Q: What does HSE06 + spin-orbit coupling give for electrons in K2Cd2O3 (P21/c)?
A: The maximum power factor divided by relaxation time at 300 K is 2.2 ×10¹⁰ W/(m K² s), the maximum power factor divided by relaxation time at 600 K is 6.1 ×10¹⁰ W/(m K² s) and the maximum power factor divided by relaxation time at 900 K is 11 ×10¹⁰ W/(m K² s).